crystal; symmetry; case; theory; remark; result
Li2GeF6; P42/mnm; -; GW (G0W0 from r²SCAN); -; "calculated largest energy gap near the Fermi level 11.41 eV; calculated HOMO-LUMO gap 11.41 eV"
orthorhombic In2Al2P3As; Fmm2, #42; substitutional germanium impurity at the arsenic site (GeAs), 1 in 4; LDA; doubtful: it includes the strain energy of another functional's geometry; substitution energy 1.68 eV
tetragonal Ti3Al (100); I4/mmm, #139; 3.9 Å film; PET-MAD-S 1.6 (machine-learned potential); -; specific surface energy 1.90 J m-2
AlB2P2As; C2; N substituting for P (next to 2 Al and 2 B), 1 in 12; GGA-PBEsol; -; substitution energy 0.09 eV